DFT results

When N_O in amorphous In-Zn oxide (In:Zn = 5:1) (E$_F$ at the conduction band edge, referenced to half the total energies of N$_2$ and O$_2$) is calculated with DD-PBE0 (remark: a learned potential made the glass; not checked against measurements, and a related check on crystals missed), the standard deviation over sites of the formation energy (charge -1) is 0.30 eV. When V_O in amorphous In-Sn-O (In:Sn = 5:1 at. ratio) (E$_F$ = E$_{CBM}$, μ = ½E(O$_2$)) is calculated with DD-PBE0 (remark: a learned potential made the glass; not checked against measurements; some of its traps are shallow in r2SCAN, and may ionise in a larger cell; at some sites another trap is over 1 eV lower), the standard deviation over sites of the formation energy (charge 0) is 0.79 eV. We ran HSE06 on a V_O filled by one H in amorphous In-Hf-O, In:Hf = 5:1 (E$_F$ at the conduction band edge, referenced to half the total energies of O$_2$ and H$_2$) (remark: a learned potential made the glass; not checked against measurements; some of its traps are shallow in r2SCAN, and may ionise in a larger cell) and found that its standard deviation over sites of the formation energy (charge -1) is 0.71 eV. We ran HISS on H_i in a-In-Ga-Mg-O (In:Ga:Mg = 1:1:1) (E$_F$ = E$_{CBM}$, μ = ½E(H$_2$)) (remark: a learned potential made the glass; not checked against measurements; some of its traps are shallow in r2SCAN, and may ionise in a larger cell) and found that its standard deviation over sites of the formation energy (charge -1) is 0.44 eV. We ran HSE06 (relaxed in HSE06) on interstitial H in amorphous In-Si-Zn oxide (In:Si:Zn = 3:1:2) (Fermi level at the conduction band minimum, against ½H2) (remark: a learned potential made the glass; not checked against measurements) and found that its standard deviation over sites of the formation energy (charge +1) is 0.29 eV and its standard deviation over sites of the formation energy (charge -1, counting only the hydride at -1) is 0.41 eV. When an O vacancy in amorphous In2O3 (in cells of 150 atoms) (E$_F$ = E$_{CBM}$, μ = ½E(O$_2$)) is calculated with HSE06 (remark: a learned potential made the glass; not checked against measurements), the standard deviation over sites of the formation energy (charge +2) is 0.44 eV. We ran HISS on the F_O defect in amorphous Ga$_2$O$_3$ (E$_F$ at the conduction band edge, referenced to half the total energies of F$_2$ and O$_2$) (remark: a learned potential made the glass; not checked against measurements) and found that its standard deviation over sites of the formation energy (charge +1) is 0.35 eV. When O_i in a-In-Ga-Zn-O (In:Ga:Zn = 4:1:1) (E$_F$ = E$_{CBM}$, μ = ½E(O$_2$)) is calculated with r²SCAN (remark: a learned potential made the glass; not checked against measurements, and a related check on crystals missed), the standard deviation over sites of the formation energy (charge 0) is 0.22 eV.